- inverse spinel NiFe2O4 [Imma]: EV93 (remark: doubtful: the moment doesn't fit the electron count, so bands are partly filled on this k-mesh) largest spin moment on one atom 3.975 μB [expt.: NiFe2O4 (inverse spinel, Fd-3m): ordered moment 4.86 μB (for Fe, tetrahedral A site, neutron diffraction)]
- Li2MoOF5 [Cm]: N12 largest spin moment on one atom 0.864 μB
- MoNa3Cl6 [#163]: BEEF-vdW largest spin moment on one atom 2.515 μB
- NiS6F2 [#12]: hybrid DFT (HSE06) (remark: not the ground state) largest spin moment on one atom 1.723 μB
- A-site-ordered perovskite Mn4Cu3CaO12: PBEsol+U largest spin moment on one atom 3.152 μB
- IrFeCaP2 [#119], (100) surface, 3.9 Å film: DFT-PBEsol (remark: doubtful: the cells may differ in a second way, such as a distortion that only some of them made, so their differences needn't come from the stated change) largest spin moment on one atom 1.887 μB
- VCsSe2 [#15], (100) surface, 10.5 Å film: hybrid DFT (HSE06) largest spin moment on one atom 2.030 μB
- FeCrTl2F6 [#139]: optB88-vdW largest spin moment on one atom 3.662 μB
- CuEuSb [#194]: WC largest spin moment on one atom 6.693 μB
- CuGeO3 [#12], nanosheet, 2 layers: HSE06+D3 (remark: not the ground state) largest spin moment on one atom 0.739 μB
- Co2NiCu3Al6 [Cm]: AM05 (remark: doubtful) largest spin moment on one atom 0.010 μB
- wadsleyite (Mg2SiO4), molybdenum substitutional on magnesium (Mo_Mg) (site 2 of 3), 1 in 16: hybrid DFT (HSE06) (remark: doubtful: differences from other cells or methods may come from unequal k-meshes, smearings or other settings) largest spin moment on one atom 1.256 μB